DFT results

Formula; Space group; System; Method; Remark; Calculated bandgap energy [eV]
tetragonal Pt₅Ni₂; I4/mmm; +1.5% [110] uniaxial strain; MS-PBEl; -; 0.0
FePd3Ni12; P4/mmm; -; v2-sregTM; -; 0.0
monoclinic C₂₂H₁₈N₄O₆S₂; P2₁/c; +1% [100] uniaxial strain; CAM-B3LYP; doubtful: the k-mesh, or the interpolation on it, may be too coarse; 4.5
K2TeI2Br2; Amm2; -; HSE06; -; 2.4